Computed values

formula  symmetry  case  theory  remark  result
monoclinic HfO$_2$  P2$_1$/c  Sr on the Hf site, net spin 2 μB at charge +2 and 1 μB at charge +1, in a metastable form at charge +2  HSE06  the host also self-traps holes; from an extrapolated curve; such barriers missed their lab check, and real ones can be far lower  classical thermal barrier for hole capture from the 1D configuration-coordinate model, starting charge state +1 0.19 eV; Marcus-theory energy barrier to hole capture, initial charge +1 0.21 eV
non-crystalline In-Zn oxide of metal composition In:Zn = 1:2  -  O atom (bonded to 4 Zn; 3.83 Å from the defect) at interstitial H (charge -1; as a hydroxyl; nearest metals Zn at 2.4 Å, In at 2.4 Å, In at 2.8 Å, Zn at 3.0 Å and In at 3.0 Å)  r2SCAN  not checked against measurements; a learned potential made the glass; it may ionize in a larger cell; metals trap two of the electrons, and in HSE06 such forms are almost never as stable as charge +1; without the cell's charged background, about 0.2 eV higher per unit of positive charge; with the core hole its sign may differ  initial-state ΔBE(O 1s) vs. the O mean in the defect-free film -0.54 eV; defect-induced initial-state shift in the O 1s binding energy of the same atom 0.03 eV
Co(PF$_2$)(PF$_3$) adsorbed on the Al/Co-terminated CoAl(110) surface  -  -  r²SCAN+rVV10//rev-vdW-DF2  the same calculation in rev-vdW-DF2 missed its lab check; some starts fell apart, so it may be short-lived; the slab's lower magnetic state isn't used  E$_{form}$ using solid Co and HF, PH$_3$ and H$_2$ gases as references -4.81 eV
aqueous [Pb(H3SiO4)(H2O)3]⁺  -  distorted seesaw, singlet, ligand bound by 1 O, protonated at O ×3; ligand, in any protonation state: silicate  ωB97M-V/SMD//B3LYP-D4 with no outer waters  -  net atomic charge of lead from intrinsic atomic orbitals 1.35 e; sum of IAO partial charges over the atoms of the H$_3$SiO$_4$ ligand -0.60 e; mean IAO partial charge on the H₂O ligands 0.09 e; IAO partial charge of the most positively charged hydrogen atom 0.426 e
the gas-phase dissociation RhCl(CO)3⁺ → Rh(CO)3⁺ + Cl  -  -  ωB97M-V//ωB97X-D3(BJ)  not checked against measurements  dissociation energy at 0 K 2.04 eV
amorphous HfO2 between Ti3AlC(001) electrodes  -  O atom (bonded to 1 Al at 1.82 Å, 2 Ti at 1.99 to 2.23 Å and 1 Hf at 2.08 Å; 1.0 Å outside the electrode's outer plane) in a stack  PBEsol ΔSCF on r²SCAN geometries  atoms' shifts narrowly missed their lab check; one small model of the interface; the stack's own moments are left out; the oxide's binding energies are probably too high  XPS binding energy of O 1s with respect to the Fermi level, calibrated to a single experimental line 531.21 eV
Sc,Ta co-doped antipolar orthorhombic Pbca HfO$_2$ with 3.12% Sc and 3.12% Ta on the cation sites  -  stress-free, one quasi-random Hf30ScTaO64 cell  PBEsol  not checked against measurements  total energy relative to the ferroelectric orthorhombic phase (Pca21) -16.6 meV per formula unit
uncovered W(110) vs. NH$_2$/NH-terminated amorphous Si$_3$N$_4$ (4.3 and 4.3 per nm² respectively)  -  initial uptake of bis(tert-butylimido)bis(dimethylamido)molybdenum after the inhibitor trimethoxy(propyl)silane (100 Pa; a full layer wherever it stays), precursor at 10 Pa  transition-state theory on rev-vdW-DF2//r²SCAN+rVV10 (no better than guessing on published processes)  this method missed its lab check on sticking probabilities; first steps on ideal surfaces, not a film's selectivity; one patch of a glass that a learned potential made; the limits are for a further step that takes 1 s or no time; the slab has a lower form; this approach missed its lab check on selectivity  lower bound on log10 of the ratio of uptake rates, W(110) to Si$_3$N$_4$, at 150 °C -32.1; upper limit of log10(R_W(110)/R_Si$_3$N$_4$) for uptake at 150 °C -26.8